[r²SCAN+rVV10] bare Mo(110), thiophene adsorbed, 1.12 nm² cell: shortest distance from the molecule's C to the surface's Mo = 2.15 Å, shortest distance from the molecule's S to the surface's Mo = 2.46 Å, elongation of the molecule's most stretched C-S bond on adsorption = 9 %, net Bader charge of the adsorbed molecule = -1.05 e